oxygen vacancy near the a-HfO₂/a-In₂O₃ interface, 1.6 Å into the amorphous In2O3 from interface 2, at a site bonded to 4 In | HISS (remark: one site in one model; one charge is only metastable; the glass itself may hold the carrier; a nearby site is lower; a lower state of another sort isn't counted; not converged with the cell's size; a lower structure may be missing; the same calculation in HSE06 missed its lab check) | Fermi level above the amorphous In₂O₃ VBM at which charge states +2 and 0 have equal formation energy: 3.82 eV